Computed values

| Crystal | Space group | System | Method | Remark | Result |
|---|---|---|---|---|---|
| rock-salt InSe | Fm-3m | - | DFT-LDA | - | electronic density of states near the Fermi level (within about 0.2 eV) 0.504 states/eV per atom; Fermi velocity averaged over the Fermi surface 8.402 10⁵ m/s |
| Mo3Nb4Rh | Pmmm | W-for-Mo substitution (W_Mo) (14-fold site), 1 out of 12 | DFT (PBEsol) | - | electronic density of states near the Fermi level (within about 0.4 eV) 0.678 states/eV per atom |
| Bi2Sb4Se4Te5 | P1 | neutral antisite Se on the Sb sublattice (Se_Sb) (site 2 of 4), supercell size: 30 atoms | r²SCAN+D3(BJ)-ATM | doubtful | net μ_spin per cell 0.000 μB; maximum atom-resolved spin moment 0.000 μB |
| ordered InTe0.25Se0.375S0.375 | Pm | neutral antisite Se on the S sublattice (Se_S) (site 2 of 3), supercell size: 32 atoms | rVV10 | - | calculated highest occupied to lowest unoccupied eigenvalue gap 0.089 eV |
| In4FeRu3Ga4 | Imm2 | - | DFT (PBEsol) | - | net magnetic moment μ 0.07 μ_B/atom |
| GeNi4Zn3 | I4/mmm | - | DFT (PBEsol) | - | volume per atom 11.6 A^3/atom |
| CuLa2Si2Zn | P-6m2 | - | DFT (r2SCAN) | - | electronic density of states near the Fermi level (within about 0.2 eV) 0.743 states/eV per atom |
| NaBaTa2O6 | Cmmm | neutral Ta vacancy, 30-atom cell | DFT (PBEsol) | - | electronic density of states near the Fermi level (within about 0.4 eV) 0.607 states/eV per atom |
| Ca2CoCuN2 | Pmmm | Ir-for-Co substitution (Ir_Co), 1 out of 4 | hybrid DFT (HSE06) | - | calculated maximum bandgap in the neighbourhood of the Fermi energy 1.005 eV; calculated highest occupied to lowest unoccupied eigenvalue gap 1.005 eV; net μ_spin per cell 0.000 μB; maximum atom-resolved spin moment 1.764 μB |
| L12 Co3Ta | - | Sn-for-Ta substitution (Sn_Ta), 1 out of 8 | hybrid DFT (HSE06) | - | substitutional energy 1.41 eV |
| Cu3KNa2P2 | R-3m | Mg-for-Na substitution (Mg_Na), 1 out of 8 | PET-MAD-S 1.6 (machine-learned potential) | - | substitutional energy 0.43 eV |
| BaP2Rh2 | I4/mmm | neutral antisite Rh on the P sublattice (Rh_P), 25-atom supercell, elemental reference states | DFT-LDA | - | energy of formation 1.45 eV |